The reaction O-H* + Si3H8 → O-SiH2(SiH3)* + SiH4 (first ligand exchange) on α-cristobalite SiO₂(101) surface with 4.9 single silanol groups/nm² (cell area 1.63 nm²) was studied in transition-state theory on HSE06-D3(BJ)//r²SCAN+rVV10 (remark: r2SCAN+rVV10 missed its lab check on barriers), where its log10 of the rate constant of crossing the barrier in s⁻¹ (from the adsorbed state, 300 °C) equals -3.7 and its log10 of the rate constant of crossing the barrier in s⁻¹ (from the adsorbed state, 400 °C) equals -1.5.
Within transition-state theory on HSE06-D3(BJ)//r²SCAN+rVV10, the reaction N-H* + GeMe4 → N-GeMe3* + CH4 (first ligand exchange) on (0001) surface of β-Si₃N₄ covered with NH₂ (6.0 nm⁻²) and NH (6.0 nm⁻²) (cell area 1.50 nm²) (remark: r2SCAN+rVV10 missed its lab check on barriers) is found to have a log10 of the rate constant of crossing the barrier in s⁻¹ (from the adsorbed state, 100 °C) of -20.0, a log10 of the rate constant of crossing the barrier in s⁻¹ (from the adsorbed state, 200 °C) of -13.2, a log10 of the rate constant of crossing the barrier in s⁻¹ (from the adsorbed state, 300 °C) of -8.8 and a log10 of the rate constant of crossing the barrier in s⁻¹ (from the adsorbed state, 400 °C) of -5.7.